First-principles data

DFT-r2SCAN run on orthorhombic YCoC2 in Amm2, No. 38 finished: resistivity at 300 K (a) = 49 μΩ cm, resistivity at 300 K (b) = 75 μΩ cm, resistivity at 300 K (c) = 57 μΩ cm
DFT-r2SCAN run on rhombohedral TiTaC2 in R-3m, No. 166 finished: resistivity at 300 K (a) = 16 μΩ cm, resistivity at 300 K (c) = 15 μΩ cm
DFT-r2SCAN run on hexagonal CuGe in P6_3/mmc, No. 194 finished: resistivity at 300 K (a) = 9.3 μΩ cm, resistivity at 300 K (c) = 12 μΩ cm
DFT-r2SCAN run on Ca2PtGe3 in P6/mmm finished: resistivity at 300 K (a) = 36 μΩ cm, resistivity at 300 K (c) = 29 μΩ cm
DFT-r2SCAN run on hexagonal RhTe in P6_3/mmc, No. 194 finished: resistivity at 300 K (a) = 27 μΩ cm, resistivity at 300 K (c) = 21 μΩ cm
PBEsol with spin–orbit coupling run on tetragonal ScIr2In in P4/mmm, No. 123 finished: resistivity at 300 K (a) = 17 μΩ cm, resistivity at 300 K (c) = 8.5 μΩ cm
DFT-PBEsol run on orthorhombic Co3Ir in Pmm2, No. 25 finished: resistivity at 300 K (a) = 14 μΩ cm, resistivity at 300 K (b) = 18 μΩ cm, resistivity at 300 K (c) = 21 μΩ cm
DFT-r2SCAN run on rhombohedral ordered Zr0.5Ti0.5N in R-3m, No. 166 finished: resistivity at 300 K (a) = 20 μΩ cm, resistivity at 300 K (c) = 19 μΩ cm
PBEsol with spin–orbit coupling run on tetragonal PtZn3 in I4/mmm, No. 139 finished: resistivity at 300 K (a) = 9.1 μΩ cm, resistivity at 300 K (c) = 17 μΩ cm
DFT-r2SCAN run on tetragonal ordered Ta0.5Nb0.5Mn in P4/mmm, No. 123 finished: resistivity at 300 K (a) = 5.0 μΩ cm, resistivity at 300 K (c) = 5.0 μΩ cm
DFT-r2SCAN run on tetragonal TbCo2Si2 in I4/mmm, No. 139 finished: resistivity at 300 K (a) = 18 μΩ cm, resistivity at 300 K (c) = 8.5 μΩ cm
PBEsol with spin–orbit coupling run on LuPtIn in P-62m finished: resistivity at 300 K (a) = 69 μΩ cm, resistivity at 300 K (c) = 26 μΩ cm
DFT-r2SCAN run on orthorhombic Ca2NiPt2 in Immm, No. 71 finished: resistivity at 300 K (a) = 13 μΩ cm, resistivity at 300 K (b) = 12 μΩ cm, resistivity at 300 K (c) = 22 μΩ cm
DFT-PBEsol run on MnNi6Zn in P4/mmm finished: resistivity at 300 K (a) = 6.8 μΩ cm, resistivity at 300 K (c) = 6.5 μΩ cm
DFT-r2SCAN run on tetragonal ordered CoPdAs0.5P0.5 in P4mm, No. 99 finished: resistivity at 300 K (a) = 27 μΩ cm, resistivity at 300 K (c) = 28 μΩ cm
DFT-r2SCAN run on hexagonal ScZnSn in P6_3/mmc, No. 194 finished: resistivity at 300 K (a) = 22 μΩ cm, resistivity at 300 K (c) = 36 μΩ cm
DFT-r2SCAN run on orthorhombic ordered BaMg2.5Zn2.5 in Pmmm, No. 47 finished: resistivity at 300 K (a) = 17 μΩ cm, resistivity at 300 K (b) = 40 μΩ cm, resistivity at 300 K (c) = 38 μΩ cm
DFT-r2SCAN run on hexagonal InZr3N2 in P6_3/mmc, No. 194 finished: resistivity at 300 K (a) = 88 μΩ cm, resistivity at 300 K (c) = 94 μΩ cm
PBEsol with spin–orbit coupling run on HfPdPtAu in I-4m2 finished: resistivity at 300 K (a) = 11 μΩ cm, resistivity at 300 K (c) = 6.5 μΩ cm
PBEsol with spin–orbit coupling run on tetragonal MgAgAu2 in I4/mmm, No. 139 finished: resistivity at 300 K (a) = 4.7 μΩ cm, resistivity at 300 K (c) = 4.5 μΩ cm
DFT-r2SCAN run on CaCu4Al in Cmmm finished: resistivity at 300 K (a) = 13 μΩ cm, resistivity at 300 K (b) = 7.7 μΩ cm, resistivity at 300 K (c) = 6.8 μΩ cm
DFT-r2SCAN run on ZrCuSiP in P4/nmm finished: resistivity at 300 K (a) = 12 μΩ cm, resistivity at 300 K (c) = 34 μΩ cm
DFT-r2SCAN run on rhombohedral YB in R-3m, No. 166 finished: resistivity at 300 K (a) = 38 μΩ cm, resistivity at 300 K (c) = 58 μΩ cm
DFT-PBEsol run on tetragonal CoPd2 in I4/mmm, No. 139 finished: resistivity at 300 K (a) = 3.0 μΩ cm, resistivity at 300 K (c) = 3.4 μΩ cm